Calculated properties

crystal, symmetry, method, result
Cs5O6Pu, C2/m, r2SCAN meta-GGA, saturation magnetic polarisation J_s 0.041 T
Br6IrMn, P-31m, r²SCAN+U+rVV10, saturation magnetic polarisation J_s 0.21 T; spin polarisation at the Fermi level 100 %
Cl9Cr2KRb3, P-3m1, r²SCAN+U+rVV10, saturation magnetic polarisation J_s 0.20 T
Cl8PbPuTl2, P2/m, r²SCAN+rVV10, saturation magnetic polarisation J_s 0.13 T
Fe3Pt5, C2/c, r2SCAN meta-GGA, saturation magnetic polarisation J_s 1.19 T; spin polarisation at the Fermi level -47 %
Cu2F6Ga, Pnnm, r2SCAN meta-GGA, saturation magnetic polarisation J_s 0.10 T
MnCoPtAl, F-43m, r2SCAN meta-GGA, saturation magnetic polarisation J_s 1.10 T; spin polarisation at the Fermi level 74 %
AgBa4I2Tl, P2/m, r²SCAN+rVV10, saturation magnetic polarisation J_s 0.021 T; spin polarisation at the Fermi level 44 %